DFT results

Calculations on AlGa in Cmcm with WC yield a volume of 18.3 Å³/atom. Calculations on Co4FePtNi12 in P-1 (+2% uniaxial strain along [100]) with EAM (force field) yield a volume of 11.2 Å³/atom. With HSE06, we obtain for Ag4Si2TeSe5 in Cm a volume of 26.0 Å³/atom. With r2SCAN, we obtain for RbCuGe2 in P42/mmc (remark: doubtful: two programs disagree under PBEsol) a volume of 42.4 Å³/atom.